Computed values

Cu6Zn(10-11) (R-3), slab thickness = 12.7 Å by vdW-DF3-opt2 -> work function Φ 4.65 eV
Sr2Pt3Zn6 (P-62m), (10-10) surface, 6.7 Å film by r²SCAN -> work function Φ 3.16 eV
Sc6PtSe2 (P-62m), (10-10) surface, 6.5 Å film by HSE06 -> work function Φ 3.18 eV
Cr3Si4 (I4/mmm), (110) surface, 10.7 Å film by r2SCAN+rVV10 -> work function Φ 4.51 eV
CuAl5(101) (P4/mmm), slab thickness = 10.9 Å by HSE06 -> work function Φ 4.15 eV
In4Se3S, neutral In vacancy (site 3 of 8) in a sheet, 32-atom cell by HSE06 (remark: doubtful) -> work function Φ 5.91 eV
FeZn2(001) (Cmcm), slab thickness = 8.4 Å by GGA-PBEsol -> work function Φ 4.74 eV
Sr2ZnGeN(010) (P2_1/m), slab thickness = 7.5 Å by GGA-PBEsol -> work function Φ 2.96 eV
MgScRhPd(110) (F-43m), slab thickness = 4.5 Å by r2SCAN+SOC -> work function Φ 3.92 eV
Au6Ag5Sn, thin (010)-oriented layer, ~9 Å thick ({11-20} of the parent hexagonal lattice), outermost Ag replaced by Cu by LDA -> work function Φ 4.76 eV
half-Heusler MgPdSb(110), slab thickness = 19.9 Å by HSE06 -> work function Φ 4.47 eV
Nb5In2(100) (C2/m), slab thickness = 9.9 Å by GAM -> work function Φ 3.63 eV
Pt3Zn2 (P4/mmm), (110) surface, 7.9 Å film by HSE06 -> work function Φ 4.94 eV
La2PdGa(110) (P4/mmm), slab thickness = 10.3 Å by LDA -> work function Φ 2.99 eV
BiSO(100) (I4/mmm), slab thickness = 5.9 Å by r2SCAN+D3(BJ)-ATM -> work function Φ 4.19 eV
Sc6ZnAl5(010) (Cmmm), slab thickness = 21.2 Å by r²SCAN -> work function Φ 3.84 eV
K2Ni3S4 (Fddd), (010) surface, 9.9 Å film by r²SCAN -> work function Φ 4.15 eV
ScPtGe (Pnma), (001) surface, 11.1 Å film by r²SCAN -> work function Φ 3.45 eV
SnBiSbTe4, neutral Sn vacancy (site 2 of 2) in a sheet, 28-atom cell by r2SCAN+D3(BJ)-ATM -> work function Φ 5.19 eV
Hf5CN4 (I4/mmm), (001) surface, 11.3 Å film by LDA -> work function Φ 2.28 eV
Au5Ag6Sn(001) (Immm), slab thickness = 6.1 Å by HSE06 (remark: doubtful) -> work function Φ 4.46 eV
BaPdSiGe2(100) (I4mm), slab thickness = 9.0 Å by LDA -> work function Φ 3.85 eV
LaYBC2(100) (I4mm), slab thickness = 11.2 Å by WC (remark: doubtful: the cells may differ in a second way, such as a distortion that only some of them made, so their differences needn't come from the stated change) -> work function Φ 2.82 eV
MgSc2Fe(110) (P4/mmm), slab thickness = 4.4 Å by HSEsol -> work function Φ 3.33 eV
Y3AsS2 (P-3m1), (10-10) surface, 3.4 Å film by r²SCAN (remark: doubtful) -> work function Φ 4.32 eV
Cu5Al, (10-10) film, about 8 Å thick ({11-20} on the underlying hexagonal axes) by r²SCAN -> work function Φ 4.54 eV
Rh2Al3(10-10) (P-3m1), slab thickness = 10.8 Å by vdW-DF3-opt1 -> work function Φ 4.62 eV
Pd7Cu5, (100) film, about 7 Å thick ({10-10} on the underlying hexagonal axes), with Ni for the outermost Cu by HSE06 -> work function Φ 4.82 eV
BaMg5Pt2(010) (Immm), slab thickness = 8.2 Å by GGA-PBEsol -> work function Φ 3.25 eV
Nb2Pd(100) (Fmmm), slab thickness = 3.6 Å by mBEEF -> work function Φ 3.91 eV
Zn2Ga2Al3(100) (C2/m), slab thickness = 22.8 Å by HSE06 -> work function Φ 4.27 eV
V5Cr4Zn(110) (P4/mmm), slab thickness = 8.2 Å by EV93 -> work function Φ 4.29 eV